Formula  Space group  Method  Result
BaLa(BO3)2  R-3  r2SCAN  L* (CIELAB colour) 19; a* coordinate in CIELAB color space 6; color parameter b* -12; C* (CIELAB color) 14
Tl3PuSb2S6  P-1  r2SCAN+rVV10  electron effective mass m* along a direction tilted 12° from the reciprocal axis b* 0.34 mₑ; me* (9° from [001]) 0.47 mₑ; electron effective mass at 15° from the a axis 0.58 mₑ